Simulation summary

Compound & Space group & Case & Theory & Result \\
\hline
In2PdPtBa & P4/nmm & - & r2SCAN & formation energy -0.76 eV/atom \\
HfSc14Mg & P4/mmm & neutral vacant Sc site (site 1 of 5), cell size N_atoms = 32 & PBEsol & density of states within about 0.4 eV of the Fermi level 1.691 states/eV per atom \\